Q: What does r²SCAN+rVV10 give for a C atom (in C9H17N2Zr; bonded to H, 2 C and Zr; one of 5 alike) of the adsorbed product of the step Si-H* + ZrCp(NMe2)3 → Si-Zr(C5H5)(NMe2)2* + HNMe2 on Si0.5Ge0.5(100)(2×1) surface with one hydrogen atom bonded to each end of every dimer (surface concentration Γ = 0.82 nm⁻²) (remark: one random arrangement of the alloy; the product may have lower forms)?
A: The C-H bond distance is 1.08 Å, the shortest C-C bond distance is 1.41 Å, the longest C–C bond is 1.42 Å, the C-Zr bond distance is 2.52 Å and the z − z(top heavy atom of the adsorbate-free surface) is 3.7 Å.